DFT results

Formula; Symmetry; System; expt.; Functional; Remark; Result
ZrSSe; P21/m; -0.75% biaxial strain parallel to (100); -; PET-OMAD-S+D3(BJ) (machine-learned potential); -; volume 21 Å³ per atom
ZnCdCaTe2Se; C2; -; -; AK13; -; electron effective mass 0.33 electron masses
Ba4AsBiO; I4mm; keeping the Ba4SbBiO lattice; -; TASK; -; theoretical band gap 1.8 eV
BeMgGe2P4; I-4; -; -; DFT (LDA); -; theoretical smallest direct gap 1.224 eV
CuRu2Nb; Fm-3m; -; -; hybrid DFT (HSE06); -; "elastic constant C44 105.9 GPa; Poisson's ratio (Hill average) 0.357"
ordered In0.5Ga0.5S0.5Se0.5; Pm; -; -; rVV10; -; "hole mass (harmonic mean over directions) 0.144 m_e; shear modulus (Hill average) 15.83 GPa; Young's modulus (Hill average) 40.63 GPa; Poisson's ratio (Hill average) 0.284"
Cd4HgS4Te; Imm2; +2% biaxial strain in the (001) plane; -; DFT (PBEsol); without LO-TO splitting; highest zone-center phonon 269 cm⁻¹
ordered Mg0.5Zn0.5Se0.5Te0.5; Cc; -; -; PET-OMAD-S (machine-learned potential); without LO-TO splitting; highest zone-center phonon 281 cm⁻¹
SnPdRh2; I4/mmm; -; -; DFT (PBEsol); -; phonon-limited resistivity at 300 K 27 μΩ cm
Mo3RuC2N2; P-3m1; -; -; DFT (r2SCAN); -; formation energy -0.2 eV per atom
GaNb2Ti; P4/mmm; -; -; vdW-DF-cx; doubtful: it includes the strain energy of another functional's geometry; formation energy -0.2 eV per atom
Ag4Ni4Ge; I4/mmm; -; -; BLYP; doubtful: it includes the strain energy of another functional's geometry; formation energy 0.3 eV per atom
Cu3O; P-31m; at 3 GPa; -; hybrid DFT (HSE06); doubtful; theoretical smallest direct gap 0.859 eV
tialite (TiAl2O5); -; ε_[010] = -1.2%, uniaxial; unstrained TiAl2O5 (Cmcm): refractive index 2.06 (at 589 nm, greatest principal value); r2SCAN+D3(BJ)-ATM; -; "mean electronic relative permittivity 3.849; long-wavelength refractive index (mean over directions) 1.962"
Bi2CaO6; P-31m; -; -; hybrid DFT (HSE06); without LO-TO splitting; highest zone-center phonon 599 cm⁻¹
YBaF5; P4/mmm; (001) biaxial strain, ε∥ = -2.25%, ε⊥ = 0; -; DFT (r2SCAN); -; "mean distance to the nearest neighbour 2.377 Å; shortest distance from F to its first shell of neighbours 2.261 Å; longest distance from F to its first shell of neighbours 2.798 Å"
Mg2CaAs2O8; P-3; -; -; MACE-MPA-0 (machine-learned potential); -; bulk modulus 71 GPa
tetragonal Nb4N3; -; -; -; DFT (PBEsol); -; volume 12 Å³ per atom
SC16 GaAs; Pa-3; +0.75% biaxial strain parallel to (111); -; PBEsol+D3(BJ); -; "energy relative to the unstrained cell 1.018 meV/atom; mean in-plane stress, positive in tension 1.098 GPa"
Cu2LuLaO2Se2; P4mm; -2% biaxial strain parallel to (100); -; r2SCAN+D4; -; volume 16 Å³ per atom
ordered HfS0.6SeTe0.4; P3m1; +1.5% biaxial strain parallel to (0001); -; r2SCAN+D3(BJ); -; "lattice constant a 3.807 Å; lattice constant c 31.02 Å; density 6.989 g/cm³; mean distance to the nearest neighbour 2.665 Å; shortest distance from Te to its first shell of neighbours 2.874 Å; longest distance from Te to its first shell of neighbours 2.874 Å"
cinnabar-type HgO; -; ε_[0001] = +0.8%, uniaxial; -; DFT (LDA); -; theoretical smallest direct gap 1.234 eV
AuLaN; P4/nmm; -; -; HISS; -; lowest optical phonon at the zone centre (negative if imaginary) 66.23 cm⁻¹
zincblende HgS; -; +2% biaxial strain parallel to (001); -; optPBE-vdW; -; lowest optical phonon at the zone centre (negative if imaginary) 137.1 cm⁻¹